According to RPBE ΔSCF on r2SCAN+rVV10 geometries, a surface Si atom (bonded to 4 Ni and Si, and to I of the adsorbate; 0.1 Å above the adsorbate-free surface's top heavy atom) beside reacted HI (split into I (on Si) and H (on Si)) on clean (010) face of orthorhombic NiSi (Pnma, shortest axis b) (areal coverage of 0.89 per square nanometer) (remark: its lab check passed, but had no case like this; the thin slab distorts; the surface is metastable, as it has a lower form; other products may be lower) has a Si 2p3/2 core-level binding energy relative to EF (calibrated against one experimental peak) of 99.70 eV and a Si 2p3/2 CLS relative to the substrate component of 0.03 eV.

According to HSE06 ΔSCF on r2SCAN+rVV10 geometries, a surface Si atom (bonded to 2 Si, and to O and Mo of the adsorbate; 0.1 Å above the adsorbate-free surface's top heavy atom) beside reacted MoO2Cl2 (split into Cl2HMoO (with H from the slab, on Si) and O (on Si)) on Si(100)-(2×1), with one H on each dimer atom (coverage 0.85 per nm²) (remark: its lab check passed, but had no case like this; other products may be lower) has a Si 2p3/2 core-level binding energy (CLBE, from the surface's pre-adsorption vacuum level, aligned to one measured peak) of 105.12 eV and a Si 2p3/2 CLS relative to the substrate component of 1.21 eV.

According to HSE06 ΔSCF on r2SCAN+rVV10 geometries, a surface Si atom (bonded to 3 N, and to O of the adsorbate; 0.2 Å below the adsorbate-free surface's top heavy atom) beside reacted EtOH (split into C2H5O (on Si) and H (on N)) on pristine (0001) facet of β-phase Si3N4 (areal coverage of 0.67 per square nanometer) (remark: its lab check passed, but had no case like this; the surface is metastable, as it has a lower form; other products may be lower) has a Si 2p3/2 core-level binding energy (CLBE, from the surface's pre-adsorption vacuum level, aligned to one measured peak) of 107.28 eV and a Si 2p3/2 CLS relative to the substrate component of 0.47 eV.

At the HSE06 ΔSCF on r2SCAN+rVV10 geometries level, a Si atom (in F3Si; bonded to 3 F, and to O of the surface) of reacted SiF4 (split into F3Si (on O) and F (on Si)) on surface of dried amorphous SiO2, with exposed Si atoms under strain and 1.4 free OH per square nanometre (areal coverage of 0.69 per square nanometer) (remark: its lab check passed, but had no case like this; one small patch, and a learned potential made the glass; the surface is metastable, as it has a lower form; other products may be lower) shows a Si 2p3/2 core-level binding energy (CLBE, from the surface's pre-adsorption vacuum level, aligned to one measured peak) of 110.62 eV and a Si 2p3/2 CLS relative to the substrate component of 1.77 eV.

At the RPBE ΔSCF on r2SCAN+rVV10 geometries level, a surface Si atom (bonded to H, 3 Co and 3 Si, and to Si of the adsorbate; 0.1 Å below the adsorbate-free surface's top heavy atom) beside reacted SiH2Cl2 (split into ClH2Si (on Co and Si) and Cl (on Co and Si)) on bare CoSi2(111), ending in a Si-Co-Si trilayer (coverage 0.91 per nm²) (remark: its lab check passed, but had no case like this; other products may be lower) shows a Si 2p3/2 core-level binding energy relative to EF (calibrated against one experimental peak) of 99.51 eV and a Si 2p3/2 CLS relative to the substrate component of 0.02 eV.